Calculated properties

* 4H-silicon carbide, defect pair of an Al atom occupying a Si lattice site and H at an interstitial site, 4H polytype, charge -1, spin 1/2, on the quasi-cubic site of Si, about Cs symmetry, nucleus: C with 3 Si at 1.85 to 1.87 Å, 1 Al at 1.99 Å and 1 H at 2.06 Å, 2.06 Å from the atom with the most spin, mean of 2 alike: hybrid DFT (HSE06) (remark: this charge is never the stable one) ¹³C Fermi contact term a 36.1 MHz, dipolar ¹³C hyperfine coupling constant T (A∥ = a<sub>iso</sub> + 2T) 5.29 MHz, local spin population from Voronoi analysis 0.052 electrons, s contribution to the site's PAW-sphere spin magnetisation 0.005 electrons, l = 1 component of the spin population in the atom's PAW sphere 0.025 electrons